Simulation summary

amorphous SiO2 sandwiched between TiN(001) electrodes with 1.7 additional O atoms/nm², Si atom (bonded to 3 O at 1.62 to 1.72 Å and 1 Si at 2.36 Å; 1.3 Å from the defect's centre; 3.5 Å into the amorphous SiO2 from the electrode's outer plane) at an O vacancy (3.8 Å into the amorphous SiO2 from the electrode's outer plane) in a stack by LAK ΔSCF on r2SCAN geometries (remark: atoms' shifts narrowly missed their lab check; one small model of the interface; the shift's zero is unsure by a few tenths of an eV; the frozen core made Si's shifts 12% too large in test molecules) -> Si 2p XPS chemical shift from the mean binding energy 3–5.5 Å from the metal electrode in defect-free amorphous SiO2 -0.78 eV
SiO2/Si(110) stack, Si atom (bonded to 3 O at 1.61 to 1.64 Å and 1 Si at 2.43 Å; 1.3 Å from the defect's centre; 0.6 Å into the amorphous SiO2 from the interface) at an O vacancy (charge 0; 0.2 Å into the amorphous SiO2 from the interface) in a stack by PBEsol ΔSCF on HSE06 geometries (remark: atoms' shifts narrowly missed their lab check; one small model of the interface; the frozen core made Si's shifts 12% too large in test molecules) -> Si 2p binding energy shift with respect to the same atom without the defect -0.63 eV, initial-state contribution to the Si 2p core-level shift relative to the same atom without the defect 0.06 eV, final-state term of ΔE_B(Si 2p) relative to the same atom in the defect-free model -0.69 eV